First-principles data

* Sc2Se2Te, sheet, biaxial in-plane strain ε = +1.5%: HSE03 electron affinity 4.64 eV
* W2MoS3Se3, sheet, +1% biaxial strain in its plane: PBE0@PBE (remark: doubtful) electron affinity 3.20 eV
* S3Sb2, sheet: GGA-PBEsol electron affinity 5.18 eV
* bismuth telluride Bi2Te3, sheet: GGA-PBEsol electron affinity 4.44 eV